Calculated properties

reaction 7 Al(CH3CH(CH2)CH3)3(g) + 2 Ni(acac)2(g) → Ni2Al3(s) + 4 Al(CH3CH(CH2)CH3)2(acac)(g) + 13 CH3C(CH2)CH3(g) + 13/2 H2(g), acac: acetylacetonate by CCSD(T) with measured sublimation enthalpies and rev-vdW-DF2's formation energy of the solid => reaction enthalpy at 298 K -3.90 eV